Computed values

Compound, Space group, Case, Theory, Result
W3MoSi8, Cmmm, "neutral W vacancy (site 2 of 2), 36-atom cell, from the pure elements", PET-MAD-S 1.6 (machine-learned potential), E_form 3.6 eV
rhombohedral S3Se3TiZr2, "R3, #146", "sheet, 1L", PET-OMAD-S+D3(BJ) (machine-learned potential), energy of cleavage 0.8 J m⁻²